Calculations on trigonal rubidium hexafluorogermanate (gap: own, wavelength: 589, thickness: 500) with r2SCAN with independent particles and r2SCAN's gap, where absorption reaches 1 per μm yield an E(α = 1 μm⁻¹) of 7.59 eV.
With r2SCAN with independent particles and r2SCAN's gap, where absorption reaches 1 per μm, we obtain for cubic K3CoF6 (potassium hexafluorocobaltate(III)) [No. 225] (gap: own, wavelength: 589, thickness: 500) an E(α = 1 μm⁻¹) of 5.57 eV.